{"compound": "orthorhombic Y3Sb2Se", "space_group": "Immm", "method": "r²SCAN+rVV10", "surface energy γ of the lowest-energy face in its most stable termination [J/m^2]": 0.73, "Φ (lowest-energy face, lowest-energy termination) [eV]": 3.20}
{"compound": "tetragonal BiSn2Ga", "space_group": "I-42d", "method": "r²SCAN+rVV10", "surface energy γ of the lowest-energy face in its most stable termination [J/m^2]": 0.40}
{"compound": "rhombohedral ZrYN2", "space_group": "R-3m", "method": "DFT (r2SCAN)", "surface energy γ of the lowest-energy face in its most stable termination [J/m^2]": 1.37, "Φ (lowest-energy face, lowest-energy termination) [eV]": 1.75}
{"compound": "tetragonal ZrGeTe", "space_group": "P4/nmm", "method": "rev-vdW-DF2", "surface energy γ of the lowest-energy face in its most stable termination [J/m^2]": 0.36, "Φ (lowest-energy face, lowest-energy termination) [eV]": 4.92}
{"compound": "YMnIr", "space_group": "Imma", "method": "r²SCAN+rVV10", "surface energy γ of the lowest-energy face in its most stable termination [J/m^2]": 1.39, "Φ (lowest-energy face, lowest-energy termination) [eV]": 3.14}
{"compound": "HfSiTe", "space_group": "P4/nmm", "method": "r²SCAN+rVV10", "surface energy γ of the lowest-energy face in its most stable termination [J/m^2]": 0.22, "Φ (lowest-energy face, lowest-energy termination) [eV]": 4.82}
{"compound": "Fe3AlSi2", "space_group": "P-3m1", "method": "DFT (r2SCAN)", "surface energy γ of the lowest-energy face in its most stable termination [J/m^2]": 2.15, "Φ (lowest-energy face, lowest-energy termination) [eV]": 4.59}
{"compound": "tetragonal SnZrTe", "space_group": "P4/nmm", "method": "r²SCAN+rVV10", "surface energy γ of the lowest-energy face in its most stable termination [J/m^2]": 0.56, "Φ (lowest-energy face, lowest-energy termination) [eV]": 4.74}
{"compound": "orthorhombic GaRhY", "space_group": "Pnma", "method": "DFT (r2SCAN)", "surface energy γ of the lowest-energy face in its most stable termination [J/m^2]": 1.27}
{"compound": "tetragonal CoFe8", "space_group": "I4/mmm", "method": "DFT (r2SCAN)", "surface energy γ of the lowest-energy face in its most stable termination [J/m^2]": 2.53, "Φ (lowest-energy face, lowest-energy termination) [eV]": 4.91}
{"compound": "tetragonal Sn4La10O3", "space_group": "I4/mmm", "method": "DFT (r2SCAN)", "surface energy γ of the lowest-energy face in its most stable termination [J/m^2]": 0.60, "Φ (lowest-energy face, lowest-energy termination) [eV]": 2.72}
{"compound": "rhombohedral Hf2AsTe2", "space_group": "R-3m", "method": "r²SCAN+rVV10", "surface energy γ of the lowest-energy face in its most stable termination [J/m^2]": 0.18, "Φ (lowest-energy face, lowest-energy termination) [eV]": 4.88}
{"compound": "monoclinic ZrCu2Li2Se4", "space_group": "C2/m", "method": "r²SCAN+rVV10", "surface energy γ of the lowest-energy face in its most stable termination [J/m^2]": 0.26}
{"compound": "RhGeTe4", "space_group": "C2/m", "method": "r²SCAN+rVV10", "surface energy γ of the lowest-energy face in its most stable termination [J/m^2]": 0.23, "Φ (lowest-energy face, lowest-energy termination) [eV]": 4.94}
{"compound": "orthorhombic CuCaSi2", "space_group": "Cmcm", "method": "DFT (r2SCAN)", "surface energy γ of the lowest-energy face in its most stable termination [J/m^2]": 0.86, "Φ (lowest-energy face, lowest-energy termination) [eV]": 2.92}
{"compound": "Hf4MnBi2", "space_group": "I4/mcm", "method": "r²SCAN+rVV10", "surface energy γ of the lowest-energy face in its most stable termination [J/m^2]": 0.78, "Φ (lowest-energy face, lowest-energy termination) [eV]": 4.81}
{"compound": "ZrCuSiAs", "space_group": "P4/nmm", "method": "DFT (r2SCAN)", "surface energy γ of the lowest-energy face in its most stable termination [J/m^2]": 0.99, "Φ (lowest-energy face, lowest-energy termination) [eV]": 5.16}
{"compound": "orthorhombic ordered W0.5Mo0.5", "space_group": "Cmmm", "method": "DFT (r2SCAN)", "surface energy γ of the lowest-energy face in its most stable termination [J/m^2]": 3.05, "Φ (lowest-energy face, lowest-energy termination) [eV]": 4.48}
{"compound": "cubic Al3Fe2Si", "space_group": "Fd-3m", "method": "DFT (r2SCAN)", "surface energy γ of the lowest-energy face in its most stable termination [J/m^2]": 1.39}
{"compound": "cubic Zr4CuSe8", "space_group": "F-43m", "method": "DFT (r2SCAN)", "surface energy γ of the lowest-energy face in its most stable termination [J/m^2]": 0.40, "Φ (lowest-energy face, lowest-energy termination) [eV]": 4.70}
{"compound": "HfZrAs", "space_group": "Pnnm", "method": "DFT (r2SCAN)", "surface energy γ of the lowest-energy face in its most stable termination [J/m^2]": 1.42, "Φ (lowest-energy face, lowest-energy termination) [eV]": 3.97}
{"compound": "Re3Ni", "space_group": "Pm-3m", "method": "DFT (r2SCAN)", "surface energy γ of the lowest-energy face in its most stable termination [J/m^2]": 2.68, "Φ (lowest-energy face, lowest-energy termination) [eV]": 5.41}
{"compound": "rhombohedral Rh3Mg3Sb", "space_group": "R-3m", "method": "DFT (r2SCAN)", "surface energy γ of the lowest-energy face in its most stable termination [J/m^2]": 0.80, "Φ (lowest-energy face, lowest-energy termination) [eV]": 4.25}
{"compound": "tetragonal HgRh2Ca5", "space_group": "I4/mcm", "method": "DFT (r2SCAN)", "surface energy γ of the lowest-energy face in its most stable termination [J/m^2]": 0.38, "Φ (lowest-energy face, lowest-energy termination) [eV]": 2.78}